First-principles data

F on O's site in amorphous InGaZnO4, at an O site originally bonded to Ga at 2.02 Å, In at 2.11 Å, In at 2.16 Å, In at 2.29 Å by r2SCAN (remark: a learned potential made the glass; not checked against measurements; one site in one model) → energy change on filling the oxygen vacancy from ½F$_{2}$ (charge 0 before and +1 after, Fermi level at the conduction band edge, negative if favourable) -5.09 eV, energy change on filling the oxygen vacancy from ½F$_{2}$ (charge +2 before and +1 after, Fermi level at the conduction band edge, negative if favourable) -4.06 eV